Computed values

OH-terminated amorphous Al2O3 (7.2 OH nm⁻²), I atom (in I3Si; bonded to Si; one of 3 alike) of reacted SiI4 (split into I3Si (on O) and I (with no bond to the surface)), surface coverage 0.90 nm⁻² | r2SCAN ΔSCF on r2SCAN+rVV10 geometries (remark: its lab check passed, but had no case like this; one small patch, and a learned potential made the glass; the surface is metastable, as it has a lower form; other products may be lower) | BE(I 3d5/2) relative to E_vac of the surface prior to adsorption (single-line experimental calibration) 625.34 eV